Simulation summary

Compound & Case & Method & Remark & lg(r$_{net}$ / s⁻¹) per site, competing pathways excluded, T = 250 °C & lg(r$_{net}$ / s⁻¹) per site, competing pathways excluded, T = 400 °C & lg(r$_{net}$ / s⁻¹) per site, competing pathways excluded, T = 550 °C \\
\hline
a-Ta$_2$O$_5$ with a surface OH coverage of 4.7 per nm² & reaction O-[C4H12NSi]* + MoCl5 → O-MoCl4* + [C4H12NSi]Cl at a full inhibitor layer of bis(dimethylamino)dimethylsilane (bound by SiMe2(NMe2)2 + H* → SiC4H12N* + C2H7N; 3.1 per nm²), less one molecule per cell,, 1.27 nm² supercell, gas pressure 10 Pa & transition-state theory on HSE06-D3(BJ)//r²SCAN+rVV10 & not checked against measurements; an unconfirmed saddle; one patch of a glass that a learned potential made; other bonds change too; the adsorbed precursor is ionized, so this holds only at about one per cell; the slab has a lower form; with estimated vibrations & -6.7 & -5.5 & -4.7 \\